Simulation summary

At the DFT (LDA) level, Cs5H3F2 (space group No. 12) (remark: doubtful: it includes the strain energy of another functional's geometry) shows a formation energy per atom of -1.3 eV per atom.
According to evGW0@r2SCAN, KInCl3 (space group No. 146) has a calculated band gap of 4.5 eV.
At the MS0 level, Rb3KNa4S4 (space group No. 107) shows a hole effective mass m_h* harmonically averaged over directions of 1.579 m_e and an energy of mixing ΔE_mix (reference states: KNaS and RbNaS, both in space group P4/nmm) of 1.803 meV atom⁻¹.
According to DFT (r2SCAN), Ga5As3Sb2 (space group R3m) (remark: without LO-TO splitting) has a highest-frequency Γ mode without LO–TO splitting of 263 1/cm.
According to DFT (PBEsol), Al4NP2As (space group No. 8) (remark: without LO-TO splitting) has a highest-frequency Γ mode without LO–TO splitting of 630 1/cm.
According to GAM, Sr2ScSbO6 (space group No. 12) (remark: doubtful) has a hole effective mass m_h* harmonically averaged over directions of 2.111 m_e.
According to rev-vdW-DF2, WCo2 (space group No. 71) has a net magnetic moment μ of 0.2 μB/atom.
According to DFT (r2SCAN), RuPd2NiGe2 (space group No. 115) (ε_[001] = +1%, uniaxial) (remark: without LO-TO splitting) has a highest-frequency Γ mode without LO–TO splitting of 278 1/cm.
At the DFT (r2SCAN) level, Sr2AuO2I (space group No. 166) shows a one-third of the trace of the high-frequency dielectric tensor of 3.909, a zero-frequency electronic refractive index (directional average) of 1.977 and an optical anisotropy Δn (n_e − n_o) of 0.030.
According to HISS, HfZrSi (space group No. 129) has a lowest ω_opt(Γ) (< 0 if imaginary) of 103.0 1/cm.
At the PET-OMat-S (machine-learned potential) level, Lu2S2Te (space group No. 164) shows an isotropic shear modulus μ (Hill approximation) of 21.89 GPa, a Hill-averaged Young's modulus of 59.19 GPa, a second-order elastic constant C11 of 93.22 GPa, a second-order elastic constant C12 of 58.70 GPa, a second-order elastic constant C13 of 51.91 GPa and a second-order elastic constant C33 of 89.52 GPa.
At the PET-OMAD-S (machine-learned potential) level, gamma-CuI shows a compression modulus of 49 GPa. In experiments on it, the bulk modulus is 35.5 GPa.
At the DD-RSH-CAM+SOC level, RbAg2AuS2 (space group No. 12) (biaxially strained by -1.6% in the (010) plane) shows a calculated E_g^dir of 3.583 eV.
According to DFT (r2SCAN), Cd3Mg2STe4 (space group Imm2) (remark: without LO-TO splitting) has a highest-frequency Γ mode without LO–TO splitting of 289 1/cm.
According to DFT (LDA), In2TlAl2Sb5 (space group Imm2) (at 6 GPa) has a calculated band gap of 0.5 eV.
According to HSE06+D3(BJ), BiSb3Se6 (space group No. 6) (remark: doubtful: the gap is so narrow that the bands may be inverted) has a hole effective mass m_h* harmonically averaged over directions of 0.131 m_e.
According to HSEsol, NbV2S6 (space group R-3) has a calculated band gap of 0.0 eV.
At the HISS level, PdS2F (space group No. 20) shows a N(E) within ~0.2 eV of E_F of 0.250 states/eV per atom.
At the DFT (r2SCAN) level, 10H-ZnS (biaxially strained by -2.4% in the (0001) plane) shows a lowest ω_opt(Γ) (< 0 if imaginary) of 27.27 1/cm, a one-third of the trace of the high-frequency dielectric tensor of 5.449, a zero-frequency electronic refractive index (directional average) of 2.334 and an optical anisotropy Δn (n_e − n_o) of 0.047. In experiments on unstrained ZnS (phase not stated), the electronic permittivity is 5.14 (298 K) and the refractive index is 2.37 (bulk value). In experiments on unstrained ZnS (wurtzite, P63mc), the size of the birefringence is 0.004 (single crystal, at 1400 nm).
At the DFT (PBEsol) level, Mo6AgNi (space group No. 200) shows a lowest ω_opt(Γ) (< 0 if imaginary) of 122.0 1/cm, a λ of 0.875 and an electron mean free path λ (300 K) of 2.389 nm.
According to PET-OMat-S (machine-learned potential), Ru3ZnGa2 (space group No. 123) has an isotropic shear modulus μ (Hill approximation) of 76.31 GPa, a Hill-averaged Young's modulus of 201.7 GPa, a second-order elastic constant C11 of 252.8 GPa, a second-order elastic constant C12 of 159.9 GPa, a second-order elastic constant C13 of 155.5 GPa and a second-order elastic constant C33 of 245.9 GPa.
At the MS-B86bl level, ZrPd2Mg (space group Fm-3m) (remark: doubtful) shows an average v_F of 5.843 10⁵ m/s.
At the DFT (r2SCAN) level, La2PtCu (space group No. 38) (biaxially strained by -3.6% in the (100) plane) shows a distance from Cu to its farthest first-shell neighbor of 3.137 Å and an out-of-plane strain normal to (100) of 4.744 %.
According to RS-DDH, RbKTl2BrCl3 (space group No. 6) has a calculated E_g^dir of 5.672 eV.